{"formula": "TaAl3", "sg": "I4/mmm", "case": "D022 structure, under a constant hydrostatic pressure of 4 GPa, in tension along [001], other stresses relaxed, stress and strain counted from the hydrostatic state", "xc": "r2SCAN meta-GGA", "remark": "past the first instability in r2SCAN", "smallest Christoffel matrix eigenvalue ρv² over all directions at 17.5% tensile strain [GPa]": 28.6, "smallest Christoffel matrix eigenvalue ρv² over all directions at 20% tensile strain [GPa]": 18.8, "smallest Christoffel matrix eigenvalue ρv² over all directions at 22.5% tensile strain [GPa]": 7.7}
{"formula": "ZnO", "sg": "#186", "case": "wurtzite phase, (10-10) biaxial tension, equal in-plane strains, zero stress normal to the plane", "xc": "r2SCAN meta-GGA", "minimum acoustic tensor eigenvalue ρv² under 8% biaxial strain [GPa]": 22.5, "minimum acoustic tensor eigenvalue ρv² under 12% biaxial strain [GPa]": 17.0}
{"formula": "SnO", "sg": "#129", "case": "litharge structure, in tension along [001], other stresses relaxed", "xc": "r²SCAN+rVV10", "smallest Christoffel matrix eigenvalue ρv² over all directions at 11.2% tensile strain [GPa]": 2.2}
{"formula": "NbC", "sg": "#225", "case": "under uniaxial tension along [110], all other stress components relaxed", "xc": "r2SCAN meta-GGA", "remark": "past the first instability in r2SCAN", "smallest Christoffel matrix eigenvalue ρv² over all directions at 10% tensile strain [GPa]": 120.5, "smallest Christoffel matrix eigenvalue ρv² over all directions at 12.5% tensile strain [GPa]": 98.0, "smallest Christoffel matrix eigenvalue ρv² over all directions at 20% tensile strain [GPa]": 32.8, "smallest Christoffel matrix eigenvalue ρv² over all directions at 32.5% tensile strain [GPa]": -11.4}